Simulation summary

* F segregated to the Σ3(110) twist grain boundary of bcc Mo, A = 0.84 nm² per solute: r2SCAN (remark: not checked against measurements) ΔE_seg,FS from substitutional bulk Mo, minimum-energy site on either fracture surface, negative if bound -5.27 eV
* Al at the coincidence interface of Mo(110) with β-Si3N4(0001), one solute atom per 1.05 nm², matched at 15:2 surface cells, rotated by 19.5°, Si3N4 strained by 3.6% and 1.5%: r2SCAN (remark: not checked against measurements; an idealized interface, with no sites tried inside the Si3N4; the fracture surfaces are metastable; may not be fully relaxed; includes a transfer of charge that parted faces wouldn't have) free-surface segregation energy of a substitutional solute in bulk molybdenum, segregated to the Si3N4 fracture surface (negative if bound) -2.87 eV
* aluminum segregated at the Mo(001)∥TiN(001) coincidence interface, 0.79 nm² of interface per solute atom, surface cell ratio 8:9, relative rotation 45°, residual TiN strain -0.7% / -0.7%: r2SCAN (remark: not checked against measurements; an idealized interface, with no sites tried inside the TiN) free-surface segregation energy of a substitutional solute in bulk molybdenum, segregated to the TiN fracture surface (negative if bound) 1.65 eV
* interfacial Cu in the Mo(110)/Ta-TaN(0001) coincidence interface (Ta-terminated TaN, WC structure type), 1.05 nm² of interface per solute atom, surface cell ratio 15:14, relative rotation 0.4°, residual TaN strain 1.4% / -0.7%: r2SCAN (remark: not checked against measurements; an idealized interface, with no sites tried inside the TaN; the host has moments that may be an artifact) free-surface segregation energy of a substitutional solute in bulk molybdenum, segregated to the TaN fracture surface (negative if bound) -1.19 eV